A surface Ga atom (bonded to H and 3 O; 1.9 Å below the adsorbate-free surface's top heavy atom) beside reacted SiH(NMe2)3 (split into C6H18N3Si (on O and Zn) and H (on Ga)) on bare amorphous InGaZnO4 (coverage 0.86 per nm²) was studied in r2SCAN+rVV10 (remark: one small patch, and a learned potential made the glass; other products may be lower), where its Ga-H bond distance equals 1.53 Å, its d_min(Ga–O) equals 1.83 Å and its longest Ga–O bond equals 1.91 Å.